Calculated properties

| crystal | case | method | principal ¹⁷O hyperfine value (smallest in size) [MHz] | principal ¹⁷O hyperfine value (middle in size) [MHz] | principal ¹⁷O hyperfine value (largest in size) [MHz] | core-polarization part of the isotropic ¹⁷O hyperfine coupling [MHz] |
|---|---|---|---|---|---|---|
| corundum (Al2O3) | Cu interstitial paired with a C-for-O substitution, charge +1, spin 1, about C1 symmetry, nucleus: O with 4 Al at 1.85 to 2.15 Å and 1 Cu at 1.98 Å, 2.88 Å from the atom with the most spin | HSE06 | -12.5 | -12.6 | -32.1 | 4.92 |
| m-HfO2 | Ta-for-Hf substitution paired with a Ca-for-Hf substitution, charge -2, spin 1/2, about C1 symmetry, nucleus: O with 3 Hf at 2.09 to 2.29 Å and 1 Ta at 2.26 Å, 2.26 Å from the atom with the most spin | HSE06 | 2.78 | 4.92 | -7.66 | 1.47 |